## rhombohedral In2RuO6 in R-3m
r²SCAN results
remark: the magnetic order is undecided
largest atomic moment: 0.97 μB
magnetisation: 0.22 T
lead of parallel spins over the best other order: 0.0 meV per magnetic atom

## CuTiTeO5 in P-1
r2SCAN+rVV10 results
largest atomic moment: 0.59 μB
magnetisation: 0.00 T
lead of parallel spins over the best other order: -42 meV per magnetic atom

## orthorhombic Cu2CoSbO5 in Cmmm
r2SCAN+U+rVV10 results
largest atomic moment: 1.60 μB
magnetisation: 0.00 T
size of the spin polarisation at Fermi level: 0.00 %
lead of parallel spins over the best other order: -21 meV per magnetic atom

## orthorhombic Cr4CoAlB4 in Pmm2
r²SCAN results
remark: the magnetic order is undecided
largest atomic moment: 1.38 μB
magnetisation: 0.28 T
size of the spin polarisation at Fermi level: 12 %
lead of parallel spins over the best other order: 3 meV per magnetic atom

## monoclinic CoGa2TiO6 in C2/c
r2SCAN+U results
largest atomic moment: 2.60 μB
magnetisation: 0.00 T
lead of parallel spins over the best other order: -0.7 meV per magnetic atom

## cubic KCo3Ru4O12 in Im-3
r2SCAN+U results
largest atomic moment: 2.30 μB
magnetisation: 0.00 T
size of the spin polarisation at Fermi level: 100 %
lead of parallel spins over the best other order: -174 meV per magnetic atom

## Ti4FeCoRh4Sn4 in P-42m
r²SCAN results
largest atomic moment: 2.57 μB
magnetisation: 0.04 T
size of the spin polarisation at Fermi level: 3 %
lead of parallel spins over the best other order: -74 meV per magnetic atom

## orthorhombic Mn2C in Pnnm
PBEsol results
largest atomic moment: 0.87 μB
magnetisation: 0.00 T
size of the spin polarisation at Fermi level: 0.00 %
lead of parallel spins over the best other order: -6 meV per magnetic atom

## monoclinic InMo(BO3)2 in C2/c
r²SCAN results
largest atomic moment: 1.76 μB
magnetisation: 0.00 T
lead of parallel spins over the best other order: -15.5 meV per magnetic atom

## Mn3Ni in P4/mmm
r²SCAN results
largest atomic moment: 3.75 μB
magnetisation: 1.04 T
size of the spin polarisation at Fermi level: 29 %
lead of parallel spins over the best other order: -148 meV per magnetic atom

## tetragonal Li2AcV2O6 in P4/mmm
r²SCAN results
largest atomic moment: 1.12 μB
magnetisation: 0.00 T
size of the spin polarisation at Fermi level: 0.00 %
lead of parallel spins over the best other order: -36 meV per magnetic atom

## orthorhombic Cr2Ge in Pnma
r²SCAN results
largest atomic moment: 3.16 μB
magnetisation: 0.00 T
size of the spin polarisation at Fermi level: 45 %

## orthorhombic VCr3Mn in Cmmm
r²SCAN results
largest atomic moment: 2.78 μB
magnetisation: 0.02 T
size of the spin polarisation at Fermi level: 21 %

## monoclinic Ni3SiO5 in P21/m
r2SCAN+U results
largest atomic moment: 1.65 μB
magnetisation: 0.00 T
lead of parallel spins over the best other order: -10 meV per magnetic atom

## trigonal Li2Mn3SiO6 in P31m
r2SCAN+U results
remark: the magnetic order is undecided
largest atomic moment: 3.94 μB
magnetisation: 0.00 T
lead of parallel spins over the best other order: -124 meV per magnetic atom

## Mg4Co8Si16O39(OCN)F9 in P1
r2SCAN+U+rVV10 results
remark: the magnetic order is undecided
largest atomic moment: 2.63 μB
magnetisation: 0.30 T
lead of parallel spins over the best other order: 0.0 meV per magnetic atom

## monoclinic MnScThO5 in Pc
r2SCAN+U results
remark: the magnetic order is undecided
largest atomic moment: 3.34 μB
magnetisation: 0.00 T
lead of parallel spins over the best other order: -1 meV per magnetic atom

## orthorhombic Fe4CoPd6Pt7 in Amm2
r²SCAN results
largest atomic moment: 3.56 μB
magnetisation: 0.93 T
size of the spin polarisation at Fermi level: 42 %
lead of parallel spins over the best other order: 9 meV per magnetic atom

## Ti2MoFe6 in P63/mmc
r²SCAN results
largest atomic moment: 2.56 μB
magnetisation: 1.24 T
size of the spin polarisation at Fermi level: 12 %

## monoclinic SrNiC in Cm
r²SCAN results
remark: the magnetic order is undecided
largest atomic moment: 0.17 μB
magnetisation: 0.00 T
size of the spin polarisation at Fermi level: 0.00 %
lead of parallel spins over the best other order: -1 meV per magnetic atom

## NiPd2O5 in P-1
r2SCAN+U+rVV10 results
largest atomic moment: 1.64 μB
magnetisation: 0.00 T
lead of parallel spins over the best other order: -6 meV per magnetic atom

## trigonal Sr3RuSb3 in P3m1
r²SCAN results
largest atomic moment: 0.36 μB
magnetisation: 0.01 T
size of the spin polarisation at Fermi level: 4 %
lead of parallel spins over the best other order: 5 meV per magnetic atom

## monoclinic copper zirconate in Pc
r²SCAN results
largest atomic moment: 0.60 μB
magnetisation: 0.00 T
lead of parallel spins over the best other order: -52.5 meV per magnetic atom

## rhombohedral CaNbSe3 in R-3
r2SCAN+rVV10 results
largest atomic moment: 0.76 μB
magnetisation: 0.09 T
size of the spin polarisation at Fermi level: 100 %
lead of parallel spins over the best other order: 13 meV per magnetic atom

## BiNbSe4 in P3
r2SCAN+rVV10 results
remark: the magnetic order is undecided
largest atomic moment: 0.57 μB
magnetisation: 0.07 T
size of the spin polarisation at Fermi level: 68 %
lead of parallel spins over the best other order: 0.0 meV per magnetic atom

## orthorhombic MnFeVO5 in Cmc21
r2SCAN+U results
largest atomic moment: 3.93 μB
magnetisation: 0.00 T
lead of parallel spins over the best other order: -111 meV per magnetic atom

## monoclinic CoSnF7 in P21/c
r2SCAN+U+rVV10 results
largest atomic moment: 2.97 μB
magnetisation: 0.00 T
lead of parallel spins over the best other order: -3 meV per magnetic atom

## tetragonal LiMn2Ga in P4/mmm
r²SCAN results
largest atomic moment: 3.91 μB
magnetisation: 0.00 T
size of the spin polarisation at Fermi level: 0.00 %
lead of parallel spins over the best other order: -29.1 meV per magnetic atom

## monoclinic U3N5 in P21/c
r²SCAN results
largest atomic moment: 1.08 μB
magnetisation: 0.31 T
size of the spin polarisation at Fermi level: 100 %
lead of parallel spins over the best other order: 9 meV per magnetic atom

## tetragonal V2CuSn in I4/mcm
r²SCAN results
largest atomic moment: 1.96 μB
magnetisation: 0.00 T
size of the spin polarisation at Fermi level: 0.00 %
lead of parallel spins over the best other order: -211 meV per magnetic atom

## Sr2YCoO5 in P4/mmm
r2SCAN+U results
remark: the magnetic order is undecided
largest atomic moment: 2.07 μB
magnetisation: 0.00 T
size of the spin polarisation at Fermi level: 0.00 %
lead of parallel spins over the best other order: -1 meV per magnetic atom

## hexagonal YFe3Co2 in P6/mmm
r2SCAN+rVV10 results
largest atomic moment: 2.82 μB
magnetisation: 1.46 T
size of the spin polarisation at Fermi level: 53 %
lead of parallel spins over the best other order: 171 meV per magnetic atom